Formula & Space group & System & Theory & Remark & Surface energy γ [J/m2] \\
\hline
calcium lead tin oxide Ca$_{2}$PbSnO$_{6}$ & P2$_{1}$/c, No. 14 & (010) slab, 8.7 Å thick layer & AM05 & doubtful: it includes the strain energy of another functional's geometry & 1.17 \\